{"formula": "(2×2)-O_hcp/Ru(0001) at θ_O = 0.25", "case": "surface Ru atom (bonded to O and 9 Ru, and to Ga of the adsorbate; 1.1 Å below the adsorbate-free surface's top heavy atom; one of 3 alike) beside reacted GaMe3 (split into CH3Ga (on Ru) and 2 × CH3 (on Ru)), at a coverage of 0.99/nm²", "xc": "r²SCAN on r²SCAN+rVV10 geometries", "remark": "other products may be lower", "atoms-in-molecules (AIM) charge on Ru in the ground state [e]": 0.15, "Bader charge on core-ionised Ru, counting the hole's positive charge [e]": -0.15}
{"formula": "the gas-phase ion-pair formation e⁻ + SF2Br → SF2⁺ + Br⁻ + e⁻", "xc": "ωB97M-V//ωB97X-D3(BJ)", "remark": "not checked against measurements", "thermodynamic threshold energy at 0 K [eV]": 7.19}
{"formula": "OH-terminated amorphous SiO2 (4.1 OH nm⁻²)", "case": "reaction BuCCH → C6H10(HO)* (in which the surface's Si-O bond parts, with what it took from the surface in brackets; BuCCH = 1-hexyne), 1.45 nm² periodic slab, gas held at 10 Pa", "xc": "transition-state theory on rev-vdW-DF2//r²SCAN+rVV10", "remark": "this method missed its lab check on sticking probabilities; one patch of a glass that a learned potential made; the slab has a lower form; with estimated vibrations", "log10 of the first-order rate constant for reaction of the adsorbed species, in s⁻¹, at 250 °C": -9.3}
{"formula": "N(CH3)2/θ-CuAl2(001) (Al-terminated)", "xc": "rev-vdW-DF2", "net Bader charge of the adsorbate [e]": -0.95, "work function shift on adsorption at 1 adsorbate per 1.46 nm² [eV]": -0.44, "upper end of the adsorbate's harmonic vibrational spectrum [cm^-1]": 2973}
{"formula": "intermediate in the aqueous oxidation of the Si-C bond of SiF3-CH3 (a cluster model of a low-k organosilicate) by H2O2 with F⁻", "case": "3 further explicit waters, etchant at 1 mol/L, its parts already together, multistep oxidation; at this point: adduct", "xc": "B3LYP-D4/C-PCM", "Si–C(leaving group) distance [Å]": 1.863, "Si-O bond length (entering group) [Å]": 1.715, "entering group–reaction centre–leaving group bond angle [degrees]": 122}
{"formula": "first transition state in the aqueous cleavage of the Ge-Si bond of GeH-Si at a corner of a ten-atom cage cut from silicon and capped with H, as on a (111) face, with Si elsewhere (a cluster model of SiGe) by water", "case": "3 further explicit waters, in pure water, direct path with no adduct; at this point: Ge-O forms and Ge-Si breaks", "xc": "B3LYP-D4/C-PCM", "Ge–Si(leaving group) distance [Å]": 3.036, "magnitude of the imaginary wavenumber [cm^-1]": 73, "germanium–oxygen separation along the forming bond [Å]": 2.015, "bond angle between the attacking and departing groups [degrees]": 78}
{"formula": "Si(100)-(2×1), with one Cl on each dimer atom", "case": "reaction SiHCl3 → SiHCl2* + Cl* (opening one of the surface's Si-Si bonds), 1.18 nm² cell", "xc": "r²SCAN+rVV10", "remark": "an unconfirmed saddle", "lower bound for the imaginary normal-mode frequency of the first-order saddle point [cm^-1]": 235}
{"formula": "metallic rhodium", "case": "Mg at a substitutional site", "xc": "RPBE", "remark": "the same calculation in PBEsol missed its lab check", "defect relaxation volume [Å3]": 2.1, "slope of the defect formation energy versus biaxial strain in the (111) plane (tensile positive) [meV/%]": -46, "slope of defect formation energy vs. axial tensile strain, uniaxial stress in the [100] direction [meV/%]": -12}
{"formula": "complexation of aqueous WO2(OH)2(H2O)2 by C2H5NO2 to form WO2(C2H4NO2)(OH)(H2O) plus 2 H2O", "case": "ligand, in any protonation state: acetohydroxamate", "xc": "PBE0-D3(BJ)/SMD//B3LYP-D4 with no outer waters", "remark": "not checked against measurements, and ωB97M-V/SMD's mean absolute error on binding constants is 8.1 log units", "common logarithm of the reaction equilibrium constant at 25 °C": 8.0}
{"formula": "β-Si3N4(0001) with Cl and NH coverages of 6.0 and 6.0 nm⁻²", "case": "reaction Mo(CO)6 → Mo(CO)5* + CO, 1.50 nm² periodic slab, gas held at 10 Pa", "xc": "transition-state theory on rev-vdW-DF2//r²SCAN+rVV10", "remark": "this method missed its lab check on sticking probabilities", "Arrhenius activation energy referenced to the adsorbed state at 250 °C [eV]": 1.55, "log10 of the first-order rate constant for reaction of the adsorbed species, in s⁻¹, at 250 °C": -1.5, "log10(k_rev/s⁻¹) at 250 °C": 8.4, "decadic logarithm of the reaction probability per incident molecule at 250 °C": -16.1}
{"formula": "non-crystalline InGaZnO4", "case": "Ga atom (neighbours O at 1.78, 1.85 and 1.87 Å; nearest metal Zn at 2.81 Å; 1.7 Å from the defect) with the most spin in its sphere at an O vacancy (charge +1; the missing O was bonded to 2 In, 1 Ga and 1 Zn; nearest metals Ga at 1.7 Å, In at 2.4 Å, Zn at 2.6 Å, In at 2.8 Å and Zn at 3.2 Å)", "xc": "LAK on r²SCAN geometries", "remark": "not checked against measurements; a learned potential made the glass; the isotropic part lacks core polarization; this form is never the stable one in HSE06", "isotropic component of the ⁶⁹Ga hyperfine coupling tensor [MHz]": 1661, "gallium-69 principal hyperfine value of least magnitude [MHz]": 1593, "principal ⁶⁹Ga hyperfine coupling constant of intermediate magnitude [MHz]": 1595, "principal value of A(⁶⁹Ga) with the largest magnitude [MHz]": 1795}
{"formula": "silicon carbide", "sg": "P63mc, hexagonal", "case": "polytype 4H, balanced biaxial tensile strain parallel to (10-10), thickness free to relax", "xc": "DFT (r2SCAN)", "remark": "past the first instability in r2SCAN", "stiffness of the softest long-wavelength acoustic mode at 16% biaxial strain [GPa]": -8.2}